DFT results

We ran ωB97M-V/SMD//B3LYP-D4 on the water-phase oxidation of Ge-H in the SiGe model cluster GeH2(SiH3)-H by peroxyacetic acid with HF (3 additional explicit water molecules, 1 M preassociated etchant, single-step oxidation) (remark: this method missed its lab check; probably too high, as this functional overestimates saddles with a long O-O bond) and found that its electronic energy of the transition state relative to the separated reactants (Ge-O forms, H-O forms, Ge-H breaks and O-O breaks) is 95.6 kJ/mol. When the aqueous oxidation of the Si-H bond of SiH2(SiH3)-H (a cluster model of silicon) by H2O2 with HCl (3 further explicit waters, etchant at 1 mol/L, its parts already together, one-step oxidation) is calculated with ωB97M-V/SMD//B3LYP-D4 (remark: this method missed its lab check; probably too high, as this functional overestimates saddles with a long O-O bond), the electronic energy of the transition state relative to the separated reactants (Si-O forms, H-O forms, Si-H breaks, O-O breaks and H transfer) is 106.6 kJ/mol. When the aqueous cleavage of the Ge-Si bond of GeH2(SiH3)-SiH3 (a cluster model of SiGe) by F⁻ (no further explicit waters, etchant at 1 mol/L, direct path with no adduct) is calculated with ωB97M-V/SMD//B3LYP-D4 (remark: this method missed its lab check; no saddle was found, so a constrained structure stands in for it; with so few waters the separated reactants lie too high, so the etchant seems too reactive), the electronic energy of the transition state relative to the separated reactants (Ge-F forms and Ge-Si breaks) is 79.9 kJ/mol. We ran ωB97M-V/SMD//B3LYP-D4 on the Ge–H oxidation reaction between the germanium model cluster GeH2(GeH3)-H and H2SO5 in water (3 additional explicit water molecules, 1 M preassociated etchant, single-step oxidation) (remark: this method missed its lab check; probably too high, as this functional overestimates saddles with a long O-O bond) and found that its electronic energy of the transition state relative to the separated reactants (Ge-O forms, H-O forms, Ge-H breaks, O-O breaks and H transfer) is 86.8 kJ/mol.